DFT results

| crystal | space group | experimental value | method | remark | formation enthalpy [eV atom⁻¹] |
|---|---|---|---|---|---|
| CaSrZr2O6 | P4/mmm | - | GGA-PBE | - | -3.2 |
| MgZnO2 | P3m1 | - | SevenNet-l3i5 (machine-learned potential) | - | -2.0 |
| MoWGeSi3 | Cm, no. 8 | - | PET-MAD-S 1.6 (machine-learned potential) | - | -0.3 |
| zinc-blende ZnO | - | ZnO (zincite, P63mc): formation enthalpy = -83.7 kcal/mol (298 K) | PBEsol+D3 | - | -1.5 |
| MgPbB4C4 | P2/m | - | GGA-PBE | - | 0.1 |
| Mg2AuGe | F-43m | - | rSCAN | - | -0.1 |
| Hg5S3Se2 | Cm | - | AM05 | doubtful: it includes the strain energy of another functional's geometry | -0.3 |
| Fe2Sm3GeSi2 | Cmcm, no. 63 | - | GGA-PBE | - | -0.6 |